DFT results

Q: What does DFT (r2SCAN) give for the Hᵢ⁰ defect in LaRhAl₅ (P4/mmm) (28-site supercell)?
A: The electronic DOS in a window of about ±0.4 eV centered on the Fermi energy is 0.284 states/eV per atom.